Simulation summary

Ba2AuCu3As4 in P-4m2 was studied in hybrid DFT (HSE06), where its DOS within ~0.4 eV of EF equals 0.309 states/eV per atom.
tetragonal MgAu2Sn in #123 was studied in SCAN, where its DOS within ~0.4 eV of EF equals 0.310 states/eV per atom.
Ruthenium-site manganese (next to 3 Al, 1 Co, 7 Cu and 3 Ru) in rhombohedral Ru2CoCu4Al in #160 (1/8 substitution) was studied in DFT-PBEsol, where its DOS within ~0.4 eV of EF equals 0.745 states/eV per atom, its DOS spin polarization near EF equals -15.29 %, its total magnetization of the cell equals 12.06 Bohr magnetons and its maximum site-projected spin moment equals 3.101 Bohr magnetons.
rhombohedral Hf2WTiC4 in #160 was studied in hybrid DFT (HSE06), where its DOS within ~0.2 eV of EF equals 0.165 states/eV per atom.
Measurements on undoped PbS (Fm-3m) find a band gap of 0.41 eV (bulk). Al substituting for Pb (6-fold site) in PbS in P21/m (1 in 16) was studied in hybrid DFT (HSE06), where its computed max. energy gap near EF equals 1.367 eV and its computed electronic gap between occupied and empty levels equals 0.000 eV.
triclinic Cs4Se2Te3S in #1 was studied in DFT (r2SCAN), where its electron effective mass m* equals 0.49 mₑ.
Within DFT (r2SCAN), the (010) surface of AgInSe2 in Pna21 (12.8 Å film) is found to have a surface energy γ of 0.32 J/m².
The (11-20) surface of GaPbIO6 in P312 (7.8 Å film) was studied in hybrid DFT (HSE06), where its ⟨dNN⟩ equals 1.879 Å, its height difference between the highest and lowest nuclei in the film equals 7.513 Å and its smallest interatomic separation equals 1.772 Å.
Within DFT (LDA), monoclinic Ga3AlN2As2(010) in #8 (film thickness 7.1 Å) is found to have a computed energy band gap of 0.72 eV.
A 2D form of Na2HfI6 was studied in hybrid DFT (HSE06), where its EA equals 3.79 eV.
Tellurium-site sulfur in orthorhombic Sc4As3Te in #65 (1/4 substitution) was studied in DFT (r2SCAN), where its DOS within ~0.4 eV of EF equals 0.280 states/eV per atom.
Within hybrid DFT (HSE06), orthorhombic CaPtZn3(110) in #63 (film thickness 10.3 Å) is found to have a computed energy band gap of 0.00 eV.
monoclinic Co2Hf3Si4(110) in #12 (film thickness 10.7 Å) was studied in DFT-PBEsol, where its E_vac − EF equals 3.92 eV.
Within MS1, Y4Cu2ZnGa in R-3m is found to have a DOS within ~0.4 eV of EF of 0.740 states/eV per atom.
A neutral Ge vacancy in Sc2V2Ge2N in I4/mmm (35-atom cell, from the pure elements) was studied in DFT-PBEsol, where its formation energy E_f equals 2.33 eV.
rhombohedral TaNiSi(11-20) in #166 (film thickness 3.9 Å) was studied in DFT-PBEsol, where its DOS within ~0.2 eV of EF equals 0.980 states/eV per atom.
Within BEEF-vdW, the (110) surface of Sc5SnBi4 in I4/m (13.2 Å film) is found to have a DOS within ~0.2 eV of EF of 0.434 states/eV per atom.
Within hybrid DFT (HSE06), orthorhombic Ti3MoRh(001) in #63 (film thickness 6.6 Å) is found to have a DOS within ~0.2 eV of EF of 0.580 states/eV per atom.
Within WC, the (11-20) surface of Ru3CuAl2 in P-3m1 (6.3 Å film) is found to have an E_vac − EF of 4.70 eV.
The (110) surface of Zr2MoRh in Fm-3m (6.9 Å film) was studied in rev-vdW-DF2, where its E_vac − EF equals 4.48 eV.
Within hybrid DFT (HSE06), a film, in (10-10) orientation, of K2AlF6 (thickness ≈ 10 Å, indices referred to the ordered cell, Cs substituted for the outermost K) is found to have an E_vac − EF of 7.67 eV.
A neutral platinum monovacancy in tetragonal Sc3Pt2Au in #123 (24-site supercell, all Δμ = 0 relative to the elemental phases) was studied in DFT-PBEsol, where its formation energy E_f equals 2.59 eV.
monoclinic MoReS2Se2 in #6 was studied in r2SCAN+D3(BJ), where its unit cell dimension a equals 5.614 Å, its unit cell dimension b equals 3.204 Å, its lattice parameter c equals 6.612 Å, its mass density equals 7.305 g/cm³, its ⟨dNN⟩ equals 2.420 Å and its β angle of the conventional unit cell equals 105.5 °.
Within DFT-PBEsol, a film, in (001) orientation, of KNaZnSe2 (thickness: approx. 8 Å, indexing: ordered cell) is found to have a computed energy band gap of 1.92 eV.
orthorhombic ZnHg2Te3 in #36 was studied in DFT (r2SCAN) (remark: doubtful: the gap is so narrow that the bands may be inverted), where its harmonic mean of the directional hole effective masses equals 0.061 mₑ.
Phosphorus-site bismuth in orthorhombic tungsten monophosphide (1/16 substitution) was studied in hybrid DFT (HSE06), where its substitution energy E_sub equals 4.44 eV.
A neutral barium-on-calcium antisite in cubic ordered Ba0.875Ca0.125 in #225 (supercell of 32 atoms, under barium-rich conditions) was studied in hybrid DFT (HSE06) (remark: doubtful: it includes the strain energy of another functional's geometry), where its formation energy E_f equals 0.11 eV.
Within hybrid DFT (HSE06), a neutral arsenic-on-tin antisite in hexagonal Y10Sn3As3 in #189 (32-atom simulation cell) is found to have a DOS within ~0.4 eV of EF of 0.568 states/eV per atom.
Within r2SCAN+rVV10, the (100) surface of Ba2Sr3Pd in Immm (8.8 Å film) is found to have an E_vac − EF of 2.51 eV.
Selenium-site sulfur in orthorhombic Cd3Se2Te in #44 (1/10 substitution) was studied in MACE-MPA-0+D3(BJ) (machine-learned potential), where its substitution energy E_sub equals -0.17 eV.
Within r2SCAN-L, orthorhombic Au3In3Sn2 in #25 is found to have a computed energy band gap of 0.00 eV.
Within hybrid DFT (HSE06), monoclinic Ge2ZrF8 in #12 is found to have a computed max. energy gap near EF of 5.648 eV and a computed electronic gap between occupied and empty levels of 5.648 eV.